Calculated properties

An ultrathin sheet of In2Sb6Se6TeS5 was studied in DFT-PBEsol, where its mixing enthalpy ΔH_mix with respect to InSb3Se3Te3 and InSb3Se3S3 in the same 2D structure equals 19.75 meV per atom.

Within PET-OMAD-S (machine-learned potential), an ultrathin sheet of InSb3Se3TeS2 is found to have a mixing enthalpy ΔH_mix with respect to InSb3Se3Te3 and InSb3Se3S3 in the same 2D structure of 28.65 meV per atom.

An ultrathin sheet of In2Sb6Se6Te5S was studied in HSEsol (remark: doubtful: it includes the strain energy of another functional's geometry), where its mixing enthalpy ΔH_mix with respect to InSb3Se3Te3 and InSb3Se3S3 in the same 2D structure equals 14.73 meV per atom.